Relaxed structures from a DFT study of interstitial K in InAl7N8 (Cm)

They can include metastable forms and reference structures, such as a clean host or a free molecule. Learned potentials proposed many of the starting structures, and made any amorphous part.

A periodic cell (Al56In8KN64, charge +1), relaxed in r2SCAN with forces of up to 0.13 eV/Å left:
129
Lattice="-10.1702 -6.3149 -0.003 10.1702 -6.3149 0.003 0.0301 -6.3149 10.9582" pbc="T T T"
N -2.942 -9.473 0.007
Al -5.152 -6.35 0.008
N -8.026 -6.312 0.025
In 0.041 -6.286 0.026
N 2.152 -6.291 0.042
N 7.063 -6.331 0.005
N 2.368 -3.18 0.034
In 0.022 -0.032 0.024
Al -0.029 -9.484 0.051
N 1.953 -9.469 0.05
Al -2.525 -7.921 0.948
Al -2.844 -4.843 0.871
Al 2.911 -4.79 0.901
Al -2.583 -11.042 0.985
N -0.665 -10.958 1.024
Al 2.565 -11.049 0.975
N -0.639 -7.989 1.019
Al -7.527 -7.886 0.953
Al 2.553 -7.879 0.983
N 4.451 -7.767 1.028
Al 7.548 -7.806 1.021
N 4.724 -4.889 0.968
N -5.659 -4.841 1.029
N -1.01 -4.737 0.966
N -5.681 -7.748 1.071
N -0.75 -1.695 1.06
K 0.875 -3.65 1.808
Al -0.09 -14.13 2.824
N -3.203 -11.073 2.796
Al 5.07 -11.082 2.811
Al -0.012 -11.008 2.763
N 1.923 -11.025 2.776
N -8.279 -7.905 2.795
Al -5.05 -7.872 2.784
N -3.162 -7.913 2.758
Al -0.006 -7.896 2.766
N 1.92 -7.887 2.791
Al 5.074 -7.889 2.784
N 6.961 -7.848 2.791
N -3.1 -4.784 2.827
Al -1.101 -4.774 2.814
Al 4.919 -4.772 2.815
N 2.656 -4.714 2.788
N -0.708 -9.453 3.535
N -5.779 -6.316 3.543
N 4.479 -6.415 3.625
N -0.868 -3.1 3.563
Al -2.532 -12.578 3.684
N -0.598 -12.58 3.703
Al 2.488 -12.624 3.675
Al -2.613 -9.515 3.664
Al 2.593 -9.464 3.677
N 4.54 -9.496 3.686
Al -7.393 -9.438 3.741
N -0.677 -6.333 3.698
Al 2.604 -6.315 3.691
N -5.52 -9.392 3.756
Al 7.429 -9.351 3.773
Al -2.597 -6.495 3.779
In -5.019 -12.642 5.548
N -2.917 -12.646 5.518
Al -0.005 -12.628 5.546
N 1.944 -12.626 5.527
In 5.047 -12.637 5.524
N -8.038 -9.469 5.503
N -3.101 -9.478 5.546
In 0.016 -9.473 5.488
N 2.133 -9.472 5.502
Al -0.002 -6.307 5.527
N 1.933 -6.311 5.509
In 0.037 -3.179 5.456
Al -5.039 -9.462 5.568
Al 5.03 -9.47 5.571
N 6.975 -9.467 5.577
N -3.009 -6.33 5.552
Al -7.606 -11.054 6.436
Al -2.496 -11.07 6.442
Al -2.497 -14.213 6.468
Al 2.544 -14.21 6.464
N -0.62 -14.118 6.501
N -0.626 -11.165 6.521
Al 7.635 -11.055 6.465
Al 2.544 -11.043 6.469
N -5.733 -10.932 6.494
N 4.419 -10.945 6.525
N -5.753 -8.02 6.519
N 4.415 -8.001 6.522
Al -2.512 -7.896 6.455
Al 2.547 -7.89 6.457
N -0.64 -7.772 6.503
N -0.658 -4.847 6.493
N -3.143 -14.237 8.248
Al 5.06 -14.213 8.24
N -8.249 -11.071 8.246
Al -5.118 -11.064 8.232
N -3.206 -11.076 8.227
Al 5.122 -11.043 8.247
N -3.202 -7.888 8.226
Al 0.009 -7.889 8.246
Al 5.113 -7.92 8.233
Al 0.008 -4.759 8.241
Al 0.009 -14.195 8.257
N 1.921 -14.182 8.274
Al 0.009 -11.069 8.262
N 1.916 -11.057 8.277
N 7.032 -11.05 8.263
N 1.909 -7.901 8.266
N -0.69 -12.628 9.034
N -5.777 -9.483 8.996
Al -2.61 -9.478 8.986
N 4.468 -9.479 8.961
N -0.668 -6.331 9.019
Al -2.464 -15.798 9.15
Al 2.489 -15.79 9.142
Al -2.581 -12.658 9.124
Al -7.583 -12.646 9.131
N -5.671 -12.648 9.137
Al 7.622 -12.636 9.133
N -0.69 -9.478 9.09
N -0.54 -15.796 9.153
Al 2.611 -12.617 9.151
N 4.53 -12.636 9.152
Al 2.579 -9.474 9.16
In 5.068 -15.756 10.94
In -5.048 -15.739 10.934
N -3.214 -12.713 10.933
Al -0.923 -9.485 10.918
N -2.91 -9.448 10.924
Al 5.189 -12.659 10.957

A periodic cell (Al56In8KN64, atomic moments summing to 0.5 μB), relaxed in r2SCAN with forces of up to 0.13 eV/Å left:
129
Lattice="-10.1702 -6.3149 -0.003 10.1702 -6.3149 0.003 0.0301 -6.3149 10.9582" pbc="T T T"
N -2.939 -9.46 0.007
Al -0.034 -9.456 0.044
N 1.949 -9.473 0.044
N -8.032 -6.31 0.025
Al -5.165 -6.34 0.004
N 2.212 -6.314 0.039
N 7.066 -6.337 0.002
N 2.433 -3.173 0.045
In 0.008 -0.037 0.018
Al -2.508 -7.892 0.931
Al -2.885 -4.835 0.893
Al 2.928 -4.8 0.897
Al -2.586 -11.039 0.975
Al 2.56 -11.046 0.972
N -0.669 -10.945 1.011
Al -7.523 -7.884 0.955
N -0.619 -7.933 0.981
Al 2.558 -7.885 0.979
N 4.459 -7.778 1.029
Al 7.562 -7.838 0.996
N 4.744 -4.888 0.969
N -5.67 -4.834 1.031
N -1.091 -4.742 1.034
N -0.741 -1.724 1.033
N -5.677 -7.733 1.073
K 0.86 -3.676 1.777
Al -0.015 -11.001 2.75
Al -0.011 -7.873 2.74
Al -0.098 -14.14 2.804
N -3.195 -11.069 2.792
Al 5.047 -11.078 2.818
N 1.917 -11.024 2.773
N -8.289 -7.91 2.787
Al -5.051 -7.863 2.781
N -3.162 -7.909 2.75
N 1.916 -7.884 2.787
Al 5.076 -7.894 2.777
N 6.961 -7.847 2.777
Al -1.131 -4.77 2.839
Al 4.936 -4.772 2.811
N 2.653 -4.716 2.783
N -3.148 -4.783 2.866
N -0.707 -9.442 3.515
N -5.799 -6.317 3.544
N 4.484 -6.415 3.618
N -0.883 -3.094 3.563
Al -2.528 -12.581 3.673
N -0.596 -12.58 3.687
Al 2.472 -12.629 3.668
Al -2.609 -9.508 3.656
Al 2.579 -9.458 3.671
N 4.522 -9.489 3.689
Al -7.399 -9.442 3.729
N -5.521 -9.39 3.746
N -0.694 -6.333 3.706
Al 2.606 -6.315 3.682
Al 7.414 -9.347 3.773
Al -2.615 -6.493 3.783
In 0.035 -3.179 5.444
In -5.017 -12.641 5.545
N -2.916 -12.642 5.512
Al -0.012 -12.626 5.542
N 1.936 -12.627 5.518
In 5.041 -12.633 5.519
N -8.038 -9.469 5.495
N -3.103 -9.477 5.54
In 0.005 -9.472 5.48
N 2.125 -9.468 5.494
Al -0.008 -6.302 5.516
N 1.93 -6.309 5.504
Al -5.044 -9.462 5.561
Al 5.02 -9.468 5.568
N 6.964 -9.459 5.579
N -3.018 -6.331 5.558
Al -7.612 -11.053 6.429
Al -2.491 -11.068 6.447
Al -2.5 -14.208 6.468
Al 2.535 -14.208 6.457
N -0.623 -14.123 6.488
N -0.62 -11.164 6.524
Al 7.629 -11.051 6.463
Al 2.534 -11.041 6.461
N -5.741 -10.933 6.486
N 4.411 -10.943 6.518
N -5.763 -8.02 6.507
N 4.404 -7.996 6.516
Al -2.516 -7.896 6.459
Al 2.535 -7.891 6.453
N -0.645 -7.763 6.485
N -0.663 -4.843 6.487
N -3.164 -14.236 8.241
Al -0.002 -14.193 8.248
Al 5.05 -14.208 8.229
N -8.256 -11.072 8.239
Al -5.13 -11.058 8.226
N -3.228 -11.072 8.218
Al 10.17 -11.068 8.238
Al 5.115 -11.039 8.241
N -3.222 -7.877 8.22
Al -0.008 -7.882 8.231
Al 5.098 -7.918 8.229
N 1.916 -14.181 8.266
Al 0.004 -11.069 8.298
N 1.922 -11.057 8.265
N 7.026 -11.042 8.259
N 1.898 -7.902 8.264
N -0.735 -12.652 8.995
N -5.792 -9.477 8.985
Al -2.632 -9.468 8.98
N 4.461 -9.477 8.952
N -0.742 -9.449 9.024
N -0.677 -6.321 9.008
Al -2.471 -15.79 9.146
N -0.546 -15.795 9.144
Al 2.478 -15.788 9.137
Al -2.602 -12.654 9.117
Al -7.596 -12.648 9.131
N -5.685 -12.642 9.131
N 4.536 -12.632 9.142
Al 7.612 -12.633 9.126
Al 2.613 -12.615 9.151
Al 2.57 -9.481 9.168
In 5.068 -15.758 10.93
In -5.055 -15.727 10.932
N -3.237 -12.701 10.926
In 0.095 -12.483 10.943
Al -0.863 -9.56 10.876
N -2.92 -9.46 10.907
Al 5.185 -12.666 10.957

A periodic cell (Al56In8KN64, charge +1), relaxed in r2SCAN:
129
Lattice="-10.1702 -6.3149 -0.003 10.1702 -6.3149 0.003 0.0301 -6.3149 10.9582" pbc="T T T"
Al -0.029 -9.472 0.031
N 1.941 -9.472 0.02
N -8.032 -6.33 0.006
In 0.012 -6.274 0.023
N 2.139 -6.299 0.009
Al -1.15 -3.157 -0.001
In 0.012 -0.039 0.022
Al -2.546 -11.03 0.945
Al -2.547 -7.914 0.944
Al -7.344 -7.81 0.934
Al 2.826 -4.82 0.938
Al 2.544 -11.051 0.953
N -0.651 -10.95 1.008
N -0.651 -7.994 1.008
Al 2.544 -7.893 0.953
N 4.445 -7.777 1.006
Al 7.431 -7.757 1.036
N -5.531 -7.713 1.044
N -5.725 -4.852 1.003
Al -2.741 -4.872 1.033
N 4.64 -4.916 1.048
N -0.902 -4.699 1.069
K 0.88 -3.158 1.109
N -0.901 -1.615 1.069
N -8.274 -7.893 2.715
N 1.897 -4.737 2.719
Al -0.105 -14.145 2.819
Al -5.028 -11.075 2.785
N -3.131 -11.062 2.783
Al 5.02 -11.076 2.786
Al -0.006 -11.022 2.752
N 1.911 -11.037 2.758
Al -5.029 -7.87 2.784
N -3.131 -7.882 2.783
Al -0.006 -7.923 2.752
N 1.91 -7.908 2.758
Al 5.02 -7.868 2.786
N 6.925 -7.857 2.828
N -3.246 -4.772 2.825
Al -0.106 -4.799 2.819
N -0.685 -9.472 3.532
N -5.813 -6.334 3.526
N 4.357 -6.295 3.529
N -0.728 -3.157 3.507
Al -7.562 -9.472 3.646
Al -2.505 -12.607 3.685
N -0.589 -12.59 3.704
Al 2.477 -12.633 3.656
N -5.644 -9.472 3.65
Al -2.563 -9.472 3.666
Al 2.574 -9.472 3.659
N 4.485 -9.472 3.669
Al 7.534 -9.472 3.671
N -0.589 -6.355 3.704
Al -2.505 -6.337 3.685
Al 2.477 -6.312 3.657
N -2.958 -12.629 5.494
Al -0.004 -12.611 5.546
N 1.933 -12.624 5.506
N -8.048 -9.473 5.463
Al -5.1 -9.472 5.506
N -3.142 -9.472 5.508
In 0.026 -9.472 5.49
N 2.131 -9.472 5.488
Al 5.069 -9.472 5.518
N 7.029 -9.473 5.513
In -5.069 -6.321 5.468
N -2.958 -6.316 5.494
Al -0.005 -6.334 5.547
N 1.933 -6.321 5.506
In 5.102 -6.31 5.471
In 0.017 -3.158 5.475
Al -2.508 -14.206 6.428
Al 2.548 -14.208 6.422
Al -7.623 -11.052 6.419
Al -2.523 -11.058 6.419
Al 7.662 -11.054 6.431
Al 2.567 -11.047 6.435
Al -2.524 -7.886 6.419
Al 2.567 -7.897 6.436
N -0.633 -14.092 6.492
N -0.648 -11.151 6.523
N 4.442 -10.952 6.471
N -5.749 -10.936 6.469
N -5.749 -8.009 6.47
N 4.442 -7.993 6.472
N -0.648 -7.794 6.523
N -0.634 -4.852 6.492
Al -5.017 -14.21 8.187
N -3.116 -14.211 8.225
Al 0.008 -14.186 8.242
N 1.925 -14.183 8.238
Al 5.052 -14.206 8.206
N -8.246 -11.077 8.235
Al -5.118 -11.054 8.203
N -3.208 -11.064 8.206
Al 5.153 -11.05 8.19
N 7.054 -11.049 8.227
N -3.209 -7.881 8.206
Al 0.008 -4.758 8.241
Al 0.013 -11.05 8.263
N 1.93 -11.04 8.254
Al 0.013 -7.895 8.263
N 1.93 -7.906 8.254
N 4.556 -9.473 8.873
N -0.671 -12.615 9.02
N -5.777 -9.473 8.971
Al -2.634 -9.473 8.969
N -0.671 -6.33 9.02
Al -2.475 -15.788 9.128
N -0.545 -15.787 9.139
Al 2.489 -15.787 9.116
Al -7.564 -12.647 9.118
N -5.647 -12.639 9.122
Al -2.558 -12.632 9.112
Al 2.606 -12.613 9.122
N 4.524 -12.621 9.125
Al 7.612 -12.628 9.115
Al 2.683 -9.473 9.094
N -0.692 -9.472 9.152
In 5.045 -15.787 10.934
N -3.139 -12.657 10.939
Al -5.04 -12.618 10.947
Al 5.13 -12.642 10.95
N 7.032 -12.602 10.941
N -2.965 -9.472 10.947
N 2.775 -9.473 10.935
In 5.085 -9.472 10.91
N -2.929 -15.787 10.952

A periodic cell (Al56In8KN64, charge +1), relaxed in r2SCAN:
129
Lattice="-10.1702 -6.3149 -0.003 10.1702 -6.3149 0.003 0.0301 -6.3149 10.9582" pbc="T T T"
In -5.032 -9.455 0.018
N -8.067 -6.292 0.005
In 0.006 -6.319 0.006
N 2.11 -6.316 0.017
Al 5.001 -6.344 0.027
Al -0.042 -3.141 0.027
N 1.92 -3.143 0.036
N -2.901 -9.684 0.083
K -2.771 -7.335 0.623
Al -2.655 -11.298 0.907
Al -7.592 -7.877 0.948
Al -2.604 -4.541 0.867
Al 2.514 -11.028 0.98
Al 2.552 -7.903 0.962
Al 7.641 -7.865 0.983
N 4.412 -7.797 1.021
N -5.677 -7.709 0.98
N 4.433 -4.844 1.012
Al 2.55 -4.726 0.955
N -0.707 -4.626 0.997
N -0.648 -1.659 1.032
N -0.732 -10.885 1.067
N -0.43 -8.106 1.067
N -5.842 -4.771 1.069
Al -1.78 -9.21 1.699
N -3.174 -4.784 2.719
Al -0.025 -4.713 2.744
N -3.158 -11.075 2.765
Al 0.007 -11.087 2.802
N 1.884 -11.032 2.792
N -8.246 -7.906 2.755
Al -5.058 -7.891 2.755
Al 0.125 -7.859 2.818
N 1.98 -7.914 2.807
Al 5.067 -7.885 2.758
N 6.989 -7.879 2.777
Al -5.096 -4.761 2.751
Al 5.056 -4.759 2.76
N 1.9 -4.72 2.759
Al 0.01 -1.606 2.764
N -3.126 -8.027 2.901
N -0.8 -9.474 3.454
N -5.773 -6.331 3.521
N 4.396 -6.314 3.536
N -0.718 -3.159 3.518
Al -7.585 -9.471 3.649
Al -2.495 -12.671 3.684
N -0.58 -12.649 3.68
Al 2.509 -12.639 3.662
N -5.658 -9.48 3.662
Al 2.63 -9.485 3.675
N 4.533 -9.483 3.685
Al 7.56 -9.492 3.658
Al -2.483 -6.358 3.654
N -0.558 -6.316 3.663
Al 2.516 -6.296 3.672
Al -2.741 -9.539 3.875
In 0 -15.777 5.479
In -5.08 -12.622 5.502
N -2.965 -12.634 5.495
Al -0.007 -12.638 5.529
N 1.935 -12.625 5.506
In 5.097 -12.618 5.487
N -8.056 -9.46 5.478
Al -5.161 -9.466 5.546
In 0.006 -9.458 5.464
N 2.108 -9.472 5.484
Al 5.077 -9.472 5.529
N 7.024 -9.467 5.52
N -2.963 -6.303 5.478
Al -0.015 -6.297 5.521
N 1.931 -6.312 5.509
N -3.207 -9.476 5.608
Al 2.537 -14.199 6.443
Al -7.638 -11.042 6.433
Al -2.52 -11.049 6.408
Al 2.546 -11.048 6.448
Al 7.63 -11.046 6.44
Al -2.548 -7.868 6.445
Al 2.551 -7.892 6.44
Al -2.544 -14.207 6.469
N -0.666 -14.09 6.508
N -0.643 -11.153 6.474
N -5.775 -10.935 6.489
N 4.424 -10.93 6.505
N -5.761 -7.985 6.495
N 4.429 -8.014 6.499
N -0.666 -7.775 6.476
N -0.665 -4.839 6.489
N -3.184 -10.924 8.097
Al -0.024 -14.167 8.247
Al 5.075 -14.209 8.232
Al -0.016 -11.053 8.242
Al 10.154 -11.057 8.224
N -8.291 -11.046 8.231
Al -5.089 -11.013 8.226
Al 5.073 -11.022 8.248
N -3.187 -7.872 8.218
Al -0.018 -7.875 8.23
N 1.885 -7.882 8.236
N -3.186 -14.196 8.312
N 1.893 -14.178 8.253
N 1.899 -11.063 8.253
N 6.993 -11.018 8.252
Al 5.053 -7.898 8.254
N -0.759 -12.61 9.028
Al -2.676 -12.447 9.028
N -5.78 -9.453 8.994
N 4.386 -9.467 9.035
N -0.714 -6.299 9.009
N -0.562 -15.779 9.144
Al 2.519 -15.782 9.108
Al -7.627 -12.618 9.093
N -5.757 -12.615 9.057
Al 2.592 -12.623 9.133
N 4.504 -12.621 9.143
Al 7.561 -12.63 9.113
N -0.58 -9.459 9.136
Al 2.491 -9.465 9.142
Al -2.51 -9.433 9.104
Al -2.477 -15.807 9.18
N -3.529 -11.858 10.576
Al 0.13 -15.812 10.91
N 6.977 -12.726 10.942
Al -5.244 -12.451 10.893
In -5.021 -9.492 10.939
N -2.921 -9.287 10.926
In 0.027 -18.93 10.955
N 1.995 -15.801 10.957

A periodic cell (Al28In4KN32, charge +1), relaxed in r2SCAN with forces of up to 0.19 eV/Å left:
65
Lattice="-5.0701 6.3149 5.4776 5.0701 6.3149 -5.4776 -5.1002 6.3149 -5.4806" pbc="T T T"
Al 0.028 11.018 -8.245
N -0.684 9.434 -7.586
Al -2.544 9.411 -7.416
Al -2.438 12.619 -7.414
N -0.566 12.638 -7.435
Al -2.65 15.797 -7.292
N -2.846 9.268 -5.552
In -0.282 9.255 -5.596
In -4.719 12.705 -5.591
Al -4.768 9.404 -5.494
N 1.889 9.503 -5.452
N -2.593 12.679 -5.524
Al -0.379 12.726 -5.528
In -5.07 6.338 -5.417
N 1.952 6.325 -5.405
Al -5.105 15.725 -5.401
N -3.154 15.754 -5.422
Al -2.475 7.757 -4.481
Al 2.514 7.958 -4.525
N -5.742 8.12 -4.512
N -4.508 10.936 -4.48
Al -2.618 10.982 -4.498
N -0.585 11.093 -4.452
N -5.748 14.17 -4.505
Al -2.469 14.258 -4.462
N -5.73 17.23 -4.492
N -0.624 7.65 -4.4
Al -5.079 7.955 -2.772
Al -5.069 14.143 -2.765
N -3.145 4.698 -2.702
Al -0.009 4.723 -2.697
N 1.916 4.726 -2.709
Al 0.018 7.82 -2.69
N -3.164 7.893 -2.706
N 1.928 7.873 -2.706
N -3.162 14.2 -2.686
Al -4.719 11.009 -2.621
N -2.841 11.003 -2.509
Al -0.236 11.032 -2.532
N -5.776 9.544 -2.019
N -0.714 6.266 -1.878
N -0.675 12.699 -1.887
Al -2.505 3.159 -1.765
Al -2.647 6.287 -1.772
N -5.621 12.547 -1.834
Al -7.615 12.571 -1.797
N -0.539 3.161 -1.735
Al -2.419 9.367 -1.733
N -0.548 9.354 -1.744
Al -2.516 12.674 -1.736
N -3.396 6.33 0.003
In -5.043 9.466 -0.031
N -8.034 12.554 0.032
N -2.94 9.426 0.06
Al -5.059 12.556 0.057
Al -3.794 4.744 0.946
Al -2.578 7.811 0.935
Al -7.584 11.004 0.976
Al -2.507 11.03 0.954
N -5.71 11.113 1.034
K -1.585 4.858 1.113
N -5.704 7.858 1.078
N -3.373 4.731 2.837
N -3.134 7.813 2.752
Al -5.037 7.889 2.792

A periodic cell (Al56In8KN64, charge +1), relaxed in r2SCAN:
129
Lattice="-10.1702 -6.3149 -0.003 10.1702 -6.3149 0.003 0.0301 -6.3149 10.9582" pbc="T T T"
N -2.989 -9.477 0.015
N 1.928 -9.466 0.029
In -10.126 -6.321 0.025
N -8.023 -6.316 0.004
Al -5.123 -6.315 0.033
N -3.181 -6.326 0.032
In 0.007 -6.318 0.004
N 2.119 -6.307 0.02
Al 5.071 -6.318 0.03
N 7.02 -6.311 0.046
N -2.972 -3.188 0.033
Al 0.011 -3.165 0.041
N 1.956 -3.154 0.036
Al -0.03 -9.479 0.057
Al 2.554 -11.051 0.95
Al -2.545 -11.056 0.951
N -0.665 -10.942 1.008
N -0.66 -8.005 1.011
Al -7.61 -7.889 0.966
Al -2.545 -7.9 0.951
Al 2.561 -7.888 0.957
Al 7.629 -7.908 0.95
N -5.736 -7.778 1.032
N 4.433 -7.785 1
N 4.429 -4.856 1.012
N -5.747 -4.838 0.995
Al -2.544 -4.755 0.958
Al 2.562 -4.728 0.966
N -0.658 -4.63 0.998
N -0.66 -1.702 0.994
N -3.191 -11.072 2.737
Al 0.013 -11.028 2.724
Al 0.042 -7.907 2.738
Al 5.059 -7.875 2.749
Al 10.14 -7.907 2.731
Al -5.115 -4.764 2.738
N -3.199 -4.782 2.75
Al 0.02 -4.73 2.71
N 1.92 -11.04 2.756
N -8.286 -7.906 2.768
Al -5.075 -7.879 2.772
N -3.151 -7.884 2.77
N 1.945 -7.902 2.76
N 6.963 -7.886 2.754
N 1.927 -4.691 2.777
Al 5.069 -4.742 2.757
N -0.772 -3.168 3.421
N -0.63 -9.47 3.486
N 4.388 -6.309 3.534
Al -2.545 -12.635 3.613
N -0.636 -12.619 3.593
Al -2.502 -9.507 3.588
Al 7.511 -9.49 3.615
N -5.82 -6.329 3.552
Al -2.408 -6.314 3.608
N -0.501 -6.31 3.635
Al 2.452 -12.63 3.665
N -5.654 -9.455 3.708
Al 2.59 -9.472 3.655
N 4.519 -9.48 3.665
Al -7.595 -9.443 3.692
Al 2.49 -6.301 3.665
In -0.181 -3.357 5.337
Al -0.206 -12.509 5.404
N -2.903 -9.641 5.393
Al -4.779 -9.521 5.446
In -4.8 -6.202 5.364
N -2.728 -6.243 5.421
N -2.902 -12.676 5.489
In -5.059 -12.605 5.491
N 1.735 -12.586 5.47
In -0.015 -9.455 5.478
N 2.123 -9.465 5.482
Al 5.055 -9.482 5.518
N 7.05 -9.493 5.516
N -8.227 -9.414 5.508
Al -0.041 -6.355 5.536
N 1.944 -6.295 5.515
Al -2.529 -14.241 6.436
Al 1.321 -14.171 6.425
Al -7.634 -11.004 6.418
Al 2.512 -11.048 6.415
N -5.726 -10.838 6.442
Al -2.622 -7.926 6.444
Al 2.553 -7.886 6.437
N -0.554 -14.133 6.478
N -0.635 -11.156 6.537
Al -2.482 -11.089 6.456
Al 7.69 -11.07 6.481
N 4.416 -11.003 6.465
N -4.54 -7.988 6.468
N 4.449 -7.999 6.486
N -0.67 -7.797 6.517
K 3.494 -14.085 6.625
N -0.618 -4.886 6.575
N -3.145 -14.239 8.238
N 1.939 -11.091 8.244
Al 5.079 -11.069 8.222
N -8.208 -11.035 8.247
Al -5.094 -10.979 8.207
N -3.178 -11.012 8.241
Al -0.003 -7.88 8.245
N 1.932 -7.873 8.244
Al 5.088 -7.915 8.231
Al 0.058 -17.373 8.282
N 1.702 -14.177 8.313
Al 0.03 -11.083 8.256
N 7 -11.071 8.255
Al -4.726 -7.906 8.331
Al -0.191 -14.202 8.411
N -2.892 -7.921 8.438
N -5.779 -9.371 8.93
N -0.774 -12.591 9.034
N 4.4 -9.489 8.986
N -0.608 -6.29 9.036
Al 2.484 -15.752 9.142
N 4.53 -12.685 9.106
Al -7.555 -12.626 9.124
N -5.627 -12.608 9.118
Al -2.649 -12.61 9.148
Al 2.503 -9.472 9.128
Al -2.528 -15.825 9.153
N -0.621 -15.827 9.188
Al 2.583 -12.638 9.158
Al 7.698 -12.61 9.2
Al -2.379 -9.516 9.197
N -0.482 -9.505 9.169
In -5.051 -9.471 10.92
In 5.104 -9.471 10.957

A periodic cell (Al56In8KN64, atomic moments summing to 0.6 μB), relaxed in r2SCAN with forces of up to 0.11 eV/Å left:
129
Lattice="-10.1702 -6.3149 -0.003 10.1702 -6.3149 0.003 0.0301 -6.3149 10.9582" pbc="T T T"
In -4.993 -9.32 0.024
In -0.025 -6.3 0.005
N 2.116 -6.293 0.009
Al 5.04 -6.291 0.034
N 7.031 -6.334 0.031
N 1.899 -3.128 0.033
Al -0.07 -3.195 0.054
Al 1.292 -10.972 0.919
Al 2.489 -7.899 0.929
Al -7.719 -7.829 0.941
Al 2.556 -4.701 0.941
Al -2.522 -11.103 0.962
N -0.559 -11.018 1.041
Al -2.512 -7.931 0.961
Al 7.653 -7.911 0.996
N 4.399 -7.81 0.99
N -5.884 -7.557 1.026
N -4.546 -4.845 0.991
Al -2.635 -4.758 0.96
N 4.456 -4.78 0.973
N -0.682 -4.634 1.037
N -0.644 -7.972 1.074
K -6.7 -4.847 1.123
N -0.656 -1.734 1.099
Al 5.062 -7.887 2.742
Al -5.13 -7.799 2.716
Al 5.076 -4.72 2.726
Al 0.02 -14.204 2.806
N -3.159 -11.069 2.757
N 1.705 -11.003 2.831
N -8.259 -7.864 2.788
Al 0.021 -7.915 2.775
N 1.931 -7.921 2.768
N 6.983 -7.896 2.779
N -3.202 -7.839 2.762
Al -0.02 -4.711 2.762
N 1.92 -4.701 2.755
Al -0.181 -11.044 2.936
Al -4.752 -4.73 2.851
N -2.914 -4.749 2.965
N 4.391 -6.298 3.497
N -5.792 -6.193 3.484
Al -7.576 -9.453 3.64
N 4.526 -9.501 3.633
N -5.65 -9.431 3.641
N -0.781 -9.43 3.554
Al 2.493 -6.299 3.638
N -0.63 -3.125 3.56
N -0.639 -12.657 3.719
Al -2.544 -12.65 3.678
Al 2.469 -12.582 3.67
Al 2.583 -9.474 3.664
Al -2.658 -9.437 3.66
Al 7.679 -9.44 3.721
Al -2.396 -6.347 3.71
N -0.496 -6.338 3.689
N -2.98 -12.621 5.495
Al -0.013 -12.626 5.538
N 1.941 -12.613 5.514
In -10.109 -9.467 5.502
N -8.004 -9.463 5.482
Al -5.107 -9.458 5.507
N -3.164 -9.471 5.504
In 0.033 -9.468 5.479
N 2.142 -9.458 5.492
Al 5.088 -9.461 5.52
N 7.037 -9.455 5.525
In -5.058 -6.3 5.46
N -2.95 -6.34 5.509
Al 0.03 -6.318 5.514
N 1.976 -6.304 5.508
In 5.082 -6.303 5.475
Al -2.525 -14.198 6.427
Al 2.574 -14.197 6.432
Al 7.649 -11.059 6.418
Al -7.59 -11.037 6.44
Al -2.534 -11.044 6.428
Al 2.58 -11.035 6.44
Al -2.528 -7.904 6.435
Al 2.582 -7.881 6.445
N -0.645 -14.087 6.48
N -0.649 -11.151 6.488
N -5.717 -10.922 6.507
N 4.449 -10.928 6.489
N -5.729 -7.988 6.48
N 4.45 -7.999 6.505
N -0.641 -7.785 6.47
N -0.642 -4.855 6.457
N -3.164 -14.217 8.209
Al 0.044 -14.179 8.196
N 1.947 -14.186 8.232
Al 5.067 -14.235 8.229
N -8.261 -11.062 8.234
Al 0.051 -11.054 8.217
N 1.95 -11.053 8.238
N -3.143 -11.038 8.242
Al 5.069 -11.017 8.242
N 6.976 -11.036 8.212
N -3.189 -7.932 8.223
Al 0.024 -7.881 8.188
N 1.931 -7.851 8.248
Al 0.002 -4.748 8.187
Al -5.081 -14.218 8.265
Al -5.07 -11.032 8.256
N -0.771 -6.313 8.879
Al -2.492 -15.793 9.045
N -0.582 -15.775 9.012
N -0.604 -12.622 8.96
N -5.813 -9.48 9.036
N 4.384 -9.47 9.024
Al -2.477 -12.653 9.065
Al 2.604 -12.619 9.138
N 4.534 -12.633 9.141
Al 7.516 -12.635 9.083
Al -2.418 -9.466 9.09
N -0.509 -9.46 9.113
Al 2.449 -15.784 9.157
Al -7.593 -12.603 9.164
N -5.651 -12.603 9.187
Al 2.504 -9.456 9.151
In -0.209 -6.516 10.81
N -2.585 -15.879 10.917
Al -0.399 -15.701 10.891
N 1.746 -15.735 10.95
N -2.844 -12.758 10.873
Al -4.742 -12.739 10.927
N -8.289 -12.577 10.947
In -4.837 -9.378 10.881
N -2.749 -9.392 10.897
